1. an O vacancy with added 2 H near the interface of amorphous Al2O3 on ZnO(11-20), 0.5 Å into the ZnO from interface 1: r2SCAN meta-GGA (remark: one site in one model; one charge is only metastable; the passivant doesn't stay bonded at the defect; the same calculation in HSE06 missed its lab check) transition level above valence band of ZnO (+3/+2) -0.40 eV